Computed values

Within DFT (LDA), Al1 Ga1 In1 P2 Sb1 [#8] (remark: doubtful: it includes the strain energy of another functional's geometry) is found to have a mixing enthalpy with respect to Cm InGa₂P₂Sb and Cm InAl₂P₂Sb of 12.52 meV per atom.